Calculated properties

formula & symmetry & case & functional & remark & result \\
\hline
HfN & Fm-3m & Os migration by the vacancy mechanism, on N's site, paired with a vacancy of N & r²SCAN & not checked against measurements; activation energies built on it missed their lab check & E_m (3D) 3.21 eV; energy of the highest solute–vacancy exchange transition state above the lowest-energy solute–vacancy pair 2.20 eV \\
hydroxylated (001)-oriented monoclinic ZrO2 surface with 7.5 × 10¹⁴ bridging OH/cm² & - & band of the skeletal bend at Zr bonded to six O (mixed with the skeletal bend at Zr bonded to seven O; symmetric Hf-O stretch of O bonded to Hf and two Zr; one mode per cell) at the reacting site after the step O-H* + HfCl4 → O-HfCl3* + HCl, 1.1 nm² supercell & rev-vdW-DF2 & such values missed their lab check in r2SCAN+rVV10; the product may have lower forms & harmonic vibrational wavenumber ν̃ 600 cm⁻¹ \\
otherwise clean Si(111)-2×2 with adatoms & - & reaction I* + H* → HI(g) (recombinative desorption) at an adatom and the nearest rest atom (Ge-I and Ge-H), 1.54 nm² cell & r2SCAN+rVV10 & this method missed its lab check on barriers; no saddle was found & activation barrier 1.94 eV \\
Si vacancy near the SiO2/Si(111) interface & - & site coordinated to 4 Si in the Si layer, 1.5 Å from interface 2, Fermi level at the top of the Si valence band, with respect to elemental Si & HSE06 & one site in one model; a nearby site is lower; a lower state of another sort isn't counted; not checked against measurements & formation energy, charge state -2 6.17 eV \\
interstitial H near the interface of Al2SiO5 on GaN(0001) & - & 2.3 Å into the amorphous Al2SiO5 from interface 2, the N face, (000-1), of GaN against Al2SiO5, bonded to 2 O at charge +1, bonded to 1 Al at charge -1, Fermi level at the VBM of GaN, against H2 molecules & HISS & one site in one model; the H stays a proton, with its electrons on the stack's own atoms; not checked against measurements & formation energy, charge state 0 2.19 eV \\
α-Al2O3 & R-3c & interstitial Ir, charge 0, spin 1/2, about C1 symmetry, nucleus: Al with 5 O at 1.80 to 2.02 Å, 2.4 Å from the atom with the most spin & DD-PBE0 on HSE06 geometries & this charge is never the stable one; the isotropic part lacks core polarization & ²⁷Al isotropic hyperfine coupling constant -22.4 MHz; axial part b of the aluminum-27 hyperfine interaction (A∥ = A_iso + 2b) -0.53 MHz \\
decomposition of surface-bound CH3OH to surface-bound CH2OH and H on Rh(111) with 11.9 coadsorbed F atoms per nm² & - & 1.01 nm² surface supercell & harmonic transition-state theory on rev-vdW-DF2 & this method missed its lab check on clean surfaces' barriers; includes a transfer of charge that depends on the cell, and is probably overstated; the barrier may be too high, as the path starts above the reactants' lowest state; only an estimate, as no saddle converged & base-10 logarithm of the per-site reverse rate constant in s⁻¹ at 300 °C and unit coverages 2.6 \\
diamond cubic Si & Fd-3m & Al on Si's site next to Se on Si's site, charge 0, spin 1/2, about C3v symmetry, nucleus: Si with 4 Si at 2.36 Å, 3.7 Å from the atom with the most spin, mean of 6 alike & PBEsol on HSE06 geometries & probably depends on the cell's size & atomic spin population (Voronoi partitioning) 0.013 electrons \\
gallium zinc oxide (amorphous, 1 Ga per 2 Zn) & - & Ga atom (neighbours O at 1.88, 1.95, 1.97 and 2.05 Å; nearest metal Zn at 2.76 Å; 2.64 Å from the defect) with the most spin in its sphere at an O vacancy holding one H (charge 0; as H on metal; the missing O was bonded to 2 Ga and 1 Zn; nearest metals Zn at 1.6 Å, Ga at 2.0 Å, Ga at 2.6 Å, Ga at 3.2 Å and Zn at 3.2 Å) & HSE06 on r2SCAN geometries & a learned potential made the glass; it may ionize in a larger cell; this form is never the stable one in HSE06 & s-orbital spin population in the atom's PAW sphere 0.098 electrons; p-electron spin moment of the atom within its PAW sphere 0.087 electrons; d-orbital spin population in the atom's PAW sphere 0.019 electrons \\
indium zinc oxide (amorphous, 2 In per 1 Zn) & - & O atom (bonded to 3 In and 1 Zn; to 2 In and 1 Zn without the defect; 2.95 Å from the defect) at interstitial H (charge -1; as H on metal; nearest metals In at 1.8 Å, In at 1.9 Å, In at 3.0 Å, In at 3.4 Å and Zn at 3.7 Å) & HSE06 on r2SCAN geometries & such values missed their lab check; a learned potential made the glass; usually not the lowest form at this charge; includes a lasting rearrangement of the glass & oxygen-17 quadrupolar coupling C_Q -2.31 MHz \\
adsorbed HBr on the Mo–Si-terminated t-MoSi2(110) surface (t = tetragonal) & - & - & detailed balance with unit sticking on optB88-vdW//rev-vdW-DF2 & the same calculation in rev-vdW-DF2 missed its lab check on binding energies & log10 of the thermal desorption rate constant k_des in s⁻¹ at 200 °C 8.6; log10 of the thermal desorption rate constant k_des in s⁻¹ at 300 °C 9.6; log10 of the thermal desorption rate constant k_des in s⁻¹ at 400 °C 10.2 \\
indium gallium oxide (amorphous, 1 In per 1 Ga) & - & O atom (bonded to 2 In and 2 Ga; 2.65 Å from the defect) at an O vacancy holding one H (charge -1; as H on metal; the missing O was bonded to 1 In and 2 Ga; nearest metals Ga at 2.0 Å, Ga at 2.2 Å, In at 2.3 Å, In at 2.8 Å and In at 3.5 Å) & LAK on r2SCAN geometries & such values missed their lab check; a learned potential made the glass; metals trap two of the electrons, and in HSE06 such forms are almost never as stable as charge +1; includes a lasting rearrangement of the glass & oxygen-17 quadrupolar coupling C_Q 3.01 MHz \\